Calculations on InSeS (P21/c, monoclinic) with revTPSS (remark: doubtful: it includes the strain energy of another functional's geometry) yield a formation energy of -0.39 eV per atom.

Calculations on Ta2W2Ti intermetallic (I4mm, tetragonal) with MACE-MPA-0 (machine-learned potential) yield a formation energy of -0.03 eV per atom.

With MS-B86bl, we obtain for CsLuSeTe (R3m, rhombohedral) a formation energy of -1.49 eV per atom.

With GGA-PBEsol, we obtain for Sc2RuIr (P4/mmm) a formation energy of -0.77 eV per atom.